Simulation summary

the Bethe-Salpeter equation (on r²SCAN's bands) predicts that K2PdO6H6 (R-3) has a BSE binding energy of the lowest singlet exciton of 2.132 eV, an offset above S_1 of the lowest singlet exciton that is not optically dark of 1404 meV and an exciton singlet–triplet splitting of 441.1 meV.

the Bethe-Salpeter equation (on r²SCAN's bands) gives Ga2K2Sb2O7 (P-3) (gap: G0W0) a BSE binding energy of the lowest singlet exciton of 1.031 eV, a first bright exciton energy above S_1 of 0.000 meV, an offset above S_1 of the lowest singlet exciton that is not optically dark of 0.000 meV, a total oscillator strength f_tot of the first bright exciton of 4.38 per nm³, a f_osc (first bright exciton, optimal polarization) of 6.6 per nm³ and an exciton singlet–triplet splitting of 641.6 meV.

the Bethe-Salpeter equation (on r²SCAN's bands) predicts that KCs2SbCl6 (Fm-3m) has a BSE binding energy of the lowest singlet exciton of 1.047 eV, a first bright exciton energy above S_1 of 0.000 meV, a total oscillator strength f_tot of the first bright exciton of 2.69 per nm³ and an exciton singlet–triplet splitting of 1071.3 meV.

the Bethe-Salpeter equation (on r²SCAN's bands) gives CsCoTiO4 (P21/m) a BSE binding energy of the lowest singlet exciton of 1.229 eV, a first bright exciton energy above S_1 of 800 meV, an offset above S_1 of the lowest singlet exciton that is not optically dark of 800 meV, a total oscillator strength f_tot of the first bright exciton of 0.17 per nm³, a f_osc (first bright exciton, optimal polarization) of 0.5 per nm³ and an exciton singlet–triplet splitting of 613.9 meV.

the Bethe-Salpeter equation (on r²SCAN's bands) gives NaK2PO4 (I-4) (gap: G0W0) a BSE binding energy of the lowest singlet exciton of 1.204 eV, a first bright exciton energy above S_1 of 813 meV and an exciton singlet–triplet splitting of 170.4 meV.

the Bethe-Salpeter equation (on r²SCAN's bands) predicts that KMgH3 (Pm-3m) has a BSE binding energy of the lowest singlet exciton of 0.765 eV, a first bright exciton energy above S_1 of 0.000 meV, a total oscillator strength f_tot of the first bright exciton of 43.03 per nm³, a f_osc (first bright exciton, optimal polarization) of 43.0 per nm³ and an exciton singlet–triplet splitting of 597.3 meV.

the Bethe-Salpeter equation (on r²SCAN's bands) gives WNbLiO6 (R3) (gap: HSE06) a BSE binding energy of the lowest singlet exciton of 0.718 eV, a first bright exciton energy above S_1 of 125 meV, an offset above S_1 of the lowest singlet exciton that is not optically dark of 85 meV, a total oscillator strength f_tot of the first bright exciton of 0.14 per nm³, a f_osc (first bright exciton, optimal polarization) of 0.2 per nm³ and an exciton singlet–triplet splitting of 324.7 meV.

the Bethe-Salpeter equation (on r²SCAN's bands) gives HgCs3H4F (I4/mcm) a BSE binding energy of the lowest singlet exciton of 0.562 eV, a first bright exciton energy above S_1 of 0.000 meV, a total oscillator strength f_tot of the first bright exciton of 1.19 per nm³, a f_osc (first bright exciton, optimal polarization) of 3.6 per nm³ and an exciton singlet–triplet splitting of 630.2 meV.

the Bethe-Salpeter equation (on r²SCAN's bands) gives WOCl4 (I4) a BSE binding energy of the lowest singlet exciton of 1.318 eV, a first bright exciton energy above S_1 of 195 meV, a total oscillator strength f_tot of the first bright exciton of 1.99 per nm³, a f_osc (first bright exciton, optimal polarization) of 3.0 per nm³ and an exciton singlet–triplet splitting of 844.1 meV.

the Bethe-Salpeter equation (on r²SCAN's bands) gives Li4Sc2Si2O9 (P1) a BSE binding energy of the lowest singlet exciton of 1.421 eV, an offset above S_1 of the lowest singlet exciton that is not optically dark of 0.000 meV and an exciton singlet–triplet splitting of 151.5 meV.

the Bethe-Salpeter equation (on r²SCAN's bands) gives sinoite (disilicon dinitride oxide) (gap: HSE06) a BSE binding energy of the lowest singlet exciton of 0.550 eV and an exciton singlet–triplet splitting of 109.7 meV.

the Bethe-Salpeter equation (on r²SCAN's bands) predicts that NOF (nitrosyl fluoride) (Pnma) has a BSE binding energy of the lowest singlet exciton of 4.139 eV, a first bright exciton energy above S_1 of 11 meV, a total oscillator strength f_tot of the first bright exciton of 0.14 per nm³, a f_osc (first bright exciton, optimal polarization) of 0.4 per nm³ and an exchange splitting between the lowest singlet and triplet excitons of 841.7 meV.